{"compound": "MgZn2O3", "space_group": "Cm", "system": "neutral Zn vacancy (site 1 of 4), 36-atom cell", "method": "GGA-PBEsol", "total spin magnetic moment of the cell [μ_B]": 2, "maximum site-projected spin moment [μ_B]": 0.249}
{"compound": "Ba₂ZnBi₂", "space_group": "#72", "method": "rSCAN", "theoretical band gap [eV]": 0.29}
{"compound": "ordered Sn₀.₅Ge₀.₅O₂", "space_group": "#109", "system": "(110) slab, 9.4 Å film", "method": "GGA-PBE", "nearest-neighbor distance averaged over all atoms [Å]": 1.911, "vertical distance between the film's topmost and bottommost nuclei [Å]": 9.107, "shortest interatomic contact [Å]": 1.824}
{"compound": "B1 sodium iodide", "system": "neutral Na monovacancy, 32-atom cell", "method": "GGA-PBEsol", "mean radial displacement of the defect's first coordination shell (positive outward) [Å]": 0.055, "greatest distance moved by any host atom [Å]": 0.055}